DFT results

compound & symmetry & case & theory & distance from N to its nearest atom (at the core, charge -2) [Å] & Löwdin charge of N (at the core, charge -2) [e] & distance of its best site from the core's centre (charge -2) [Å] & excess Voronoi volume of its best site in the clean core (charge -2) [%] \\
\hline
boron arsenide (BAs) & F$\bar{4}$3m, No. 216 & N_As at the As core of the 90° Shockley partial dislocation, Burgers vector 1/6⟨112⟩, line along ⟨110⟩, glide plane (111), core structure: glide set, with the double-period reconstruction, one defect per 13.5 Å of line & r²SCAN & 1.44 & -0.39 & 1.0 & 10.3 \\